DFT results

the gas-phase reaction Sc(vinyl)3 → ScH(vinyl)2 + C2H2
functional: CCSD(T)//PBE0-D3(BJ)
remark: not checked against measurements; the saddle lies below the separated products
one-step enthalpic barrier at 298 K: 147.3 kJ/mol